Computed values

Q: What does PBEsol on r²SCAN geometries give for a substitutional iridium impurity at the titanium site (IrTi) in TiSi in Pnma, orthorhombic (rich limits set by the pure elements or spontaneous vacancies, ignoring other compounds) (remark: not checked against measurements)?
A: The Ir impurity formation energy in the Ti-rich limit, referenced to bulk Ir is 1.79 eV and the Ir impurity formation energy in the Si-rich limit, referenced to bulk Ir is 0.08 eV.

Q: What does PBE0-D3(BJ) on r²SCAN+rVV10 geometries give for one N2 molecule in amorphous phase of GeO2 (at one cell's lowest site, centred 3.41 Å from the nearest atom of the undisturbed glass, closest contact N to O 3.13 Å) (remark: not checked against measurements; a learned potential made the glass)?
A: The E_sol (vs. free gas, < 0 if bound) is -0.28 eV.